Simulation summary

CuAg3Zn12 in P4/mmm by r2SCAN meta-GGA (remark: metallic, and in good metals electrons carry most of the heat) => bulk modulus divided by modulus of rigidity 3.40, speed of longitudinal sound waves 4.09 km/s, transverse speed of sound 1.88 km/s, mean acoustic wave velocity 2.12 km/s, T$_{D}$ 259 K, glass limit of κ$_{lat}$ 0.74 W/(m·K)
Y$_{8}$Bi$_{3}$SbTe$_{4}$ in R$\bar{3}$m by r2SCAN+rVV10 (remark: metallic, and in good metals electrons carry most of the heat) => bulk modulus divided by modulus of rigidity 1.73, speed of longitudinal sound waves 4.07 km/s, transverse speed of sound 2.33 km/s, mean acoustic wave velocity 2.59 km/s, T$_{D}$ 248 K, glass limit of κ$_{lat}$ 0.50 W/(m·K)
Mg$_{4}$Ir$_{2}$AlSi in P$\bar{6}$m2 by r2SCAN meta-GGA (remark: metallic, and in good metals electrons carry most of the heat) => bulk modulus divided by modulus of rigidity 1.82, speed of longitudinal sound waves 5.34 km/s, transverse speed of sound 3.01 km/s, mean acoustic wave velocity 3.35 km/s, T$_{D}$ 387 K, glass limit of κ$_{lat}$ 0.95 W/(m·K)
Ir$_{2}$SnSb in Pmc2$_{1}$ by r2SCAN meta-GGA (remark: metallic, and in good metals electrons carry most of the heat) => bulk modulus divided by modulus of rigidity 2.35, speed of longitudinal sound waves 4.13 km/s, transverse speed of sound 2.15 km/s, mean acoustic wave velocity 2.41 km/s, T$_{D}$ 269 K, glass limit of κ$_{lat}$ 0.66 W/(m·K)
Co$_{3}$(P$_{2}$O$_{7}$)$_{2}$ in P$\bar{1}$ by r2SCAN+U => bulk modulus divided by modulus of rigidity 1.22, speed of longitudinal sound waves 4.67 km/s, transverse speed of sound 2.92 km/s, mean acoustic wave velocity 3.22 km/s, T$_{D}$ 413 K, glass limit of κ$_{lat}$ 1.1 W/(m·K)
TbCuPb in P6$_{3}$mc by r2SCAN meta-GGA (remark: metallic, and in good metals electrons carry most of the heat) => bulk modulus divided by modulus of rigidity 1.52, speed of longitudinal sound waves 3.71 km/s, transverse speed of sound 2.20 km/s, mean acoustic wave velocity 2.44 km/s, T$_{D}$ 257 K, glass limit of κ$_{lat}$ 0.57 W/(m·K)
Zr$_{2}$TaMo$_{3}$ in R$\bar{3}$m by r2SCAN meta-GGA (remark: metallic, and in good metals electrons carry most of the heat) => bulk modulus divided by modulus of rigidity 2.91, speed of longitudinal sound waves 5.32 km/s, transverse speed of sound 2.58 km/s, mean acoustic wave velocity 2.90 km/s, T$_{D}$ 326 K, glass limit of κ$_{lat}$ 0.83 W/(m·K)
WMoTeSe3 in P3m1 by r2SCAN+rVV10 => bulk modulus divided by modulus of rigidity 1.37, speed of longitudinal sound waves 3.42 km/s, transverse speed of sound 2.08 km/s, mean acoustic wave velocity 2.30 km/s, T$_{D}$ 245 K, glass limit of κ$_{lat}$ 0.54 W/(m·K)